Simulation summary

bare TiN(100) versus amorphous SiO2 with 4.1 OH per nm², initial uptake of MoOCl4 after the inhibitor pyridine (100 Pa; a layer with a one-molecule gap in each cell wherever it stays), 10 Pa precursor partial pressure | transition-state theory on r²SCAN+rVV10 (no better than guessing on published processes) (remark: this method missed its lab check on sticking probabilities; first steps on ideal surfaces, not a film's selectivity; one patch of a glass that a learned potential made; the limits are for a further step that takes 1 s or no time; the slab has a lower form; this approach missed its lab check on selectivity; uptake on TiN(100) may be too high) | lower limit of log10 of the uptake rate on TiN(100) over that on SiO2 (550 °C): -0.1 | upper limit of log10 of the uptake rate on TiN(100) over that on SiO2 (550 °C): 2.3